Simulation summary

When V_Zr⁰ in WTa₂Zr₂C₅ [C2/m, No. 12] (30-atom host supercell, chemical potentials taken from the elemental phases) is calculated with r²SCAN+SOC (remark: doubtful: it includes the strain energy of another functional's geometry), the E_f is 5.43 eV.

We ran r2SCAN on NiMoTi₄ [P4/mmm, No. 123] and found that its a is 3.120 Å and its unit cell dimension c is 9.457 Å.

When Li_Zn in Zn₄CuIr₃ [I4/mmm, No. 139] (dopant: Li, 6.25%) is calculated with SOGGA, the mean density of states in a window of roughly ±0.4 eV centred on EF is 0.473 states/eV per atom.

We ran PBEsol on Ir_Sn in SnCu₃ [P6₃/mmc, No. 194] (on 1 of 6 sublattice sites) and found that its mean density of states in a window of roughly ±0.4 eV centred on EF is 0.349 states/eV per atom.